Computed values

N2 adsorbed on Mo(110) precovered with 4.5 N(CH3)2 per nm², 1.12 nm² cell by rev-vdW-DF2 (remark: this method missed its lab check on clean surfaces) => energy of adsorption (negative = exothermic) -1.25 eV, ΔE$_{ads}$ relative to the clean surface (positive = weaker adsorption) 0.35 eV
RuCp2 adsorbed on GaN(10-10), with one NH2 on each top Ga and one H on each top N, coverage 1.01 per nm², intact by RPBE-D3//r²SCAN+rVV10 (remark: not checked against measurements) => adsorption energy, defined as E(adsorbate/surface) − E(surface) − E(free adsorbate) -0.61 eV
Sc(MeCp)3 adsorbed on Al/Sc-terminated Al3Sc(111) precovered with 2.0 (MeCp) per nm², 2.03 nm² cell by RPBE//rev-vdW-DF2 (remark: the same calculation in rev-vdW-DF2 missed its lab check on clean surfaces; the surface itself rearranges) => energy of adsorption (negative = exothermic) 1.08 eV, ΔE$_{ads}$ relative to the clean surface (positive = weaker adsorption) 1.22 eV
CH$_3$ on Me-amd-precovered Ru(0001) (3.1 Me-amd/nm²), 1.59 nm² cell, Me-amd: N,N'-dimethylacetamidinate by r²SCAN+rVV10//rev-vdW-DF2 (remark: the same calculation in rev-vdW-DF2 missed its lab check on clean surfaces) => energy of adsorption (negative = exothermic) -1.86 eV
CH$_3$N(CH$_3$)CH$_2$C(CH$_3$)O on Al/Ni-terminated NiAl(110) with 6.4 preadsorbed O atoms/nm², 0.94 nm² cell by RPBE//rev-vdW-DF2 (remark: the same calculation in rev-vdW-DF2 missed its lab check on clean surfaces; the surface itself rearranges; the layer rearranges into a higher form than its reference, and a lower one may exist; the search may have missed a lower arrangement of the layer) => energy of adsorption (negative = exothermic) -0.11 eV, ΔE$_{ads}$ relative to the clean surface (positive = weaker adsorption) -0.29 eV
dicobalt hexacarbonyl tert-butylacetylene adsorbed on bare β-Si3N4(0001), coverage 0.67 per nm², intact by rev-vdW-DF2//r²SCAN+rVV10 (remark: not checked against measurements; partly dissociated, with a bond stretched by over 18%; the surface is metastable, as it has a lower form; at best metastable, as a reacted form is lower in r2SCAN+rVV10; a bond of the surface opens) => adsorption energy, defined as E(adsorbate/surface) − E(surface) − E(free adsorbate) -6.78 eV
SiH$_3$N(CH$_3$)$_2$ on silicon-terminated tetragonal MoSi$_2$(112) with a pre-existing (CH$_3$)$_3$CN coverage of 2.4 per nm², 1.65 nm² cell by optB88-vdW//rev-vdW-DF2 (remark: the same calculation in rev-vdW-DF2 missed its lab check on clean surfaces) => energy of adsorption (negative = exothermic) -0.52 eV
Ni(iPr-dad)2 adsorbed on Ni/Si-terminated NiSi(111) precovered with 2.6 H per nm², 1.54 nm² cell, iPr-dad: 1,4-diisopropyl-1,4-diazabutadiene by optB88-vdW//rev-vdW-DF2 (remark: the same calculation in rev-vdW-DF2 missed its lab check on clean surfaces) => energy of adsorption (negative = exothermic) -1.58 eV